DFT results

AgHgRhF6 [P-31c] by hybrid DFT (HSE06) => calculated electronic band gap 2.54 eV
monoclinic Ni2Zr3Sc2 [C2/m] by DFT (r2SCAN) => calculated electronic band gap 0.00 eV
triclinic Na2KP3O9 [P-1] by hybrid DFT (HSE06) => calculated electronic band gap 7.16 eV
rhombohedral RhCo5O8 [R-3m] by hybrid DFT (HSE06) => calculated electronic band gap 3.02 eV
CaNi2(AsO4)2 [R-3] by r2SCAN+U => calculated electronic band gap 3.68 eV
monoclinic caesium zinc phosphate [P2_1/c] by hybrid DFT (HSE06) => calculated electronic band gap 5.98 eV
trigonal ScMnCsCl6 [P312] by hybrid DFT (HSE06) => calculated electronic band gap 4.66 eV
InTaVO6 [C2/c] by hybrid DFT (HSE06) => calculated electronic band gap 2.61 eV
tetragonal CuCsBr2Cl [I4/mmm] by hybrid DFT (HSE06) => calculated electronic band gap 0.38 eV
RbLiMoCl6 [C2] by hybrid DFT (HSE06) => calculated electronic band gap 1.55 eV
anti-Ruddlesden-Popper Ba4Sb2O [I4/mmm] by hybrid DFT (HSE06) => calculated electronic band gap 1.16 eV
monoclinic UTh2Ca3N6 [C2/m] by hybrid DFT (HSE06) => calculated electronic band gap 0.00 eV
Ag6RuF12 [R-3] by hybrid DFT (HSE06) => calculated electronic band gap 0.18 eV
monoclinic Cu2GeF8 [C2/m] by r2SCAN+rVV10 => calculated electronic band gap 1.81 eV
monoclinic Sn3Cs2Cl8 [C2/m] by r2SCAN+rVV10 => calculated electronic band gap 2.89 eV
rhombohedral Sn2Ag4MgSr [R-3m] by hybrid DFT (HSE06) => calculated electronic band gap 0.00 eV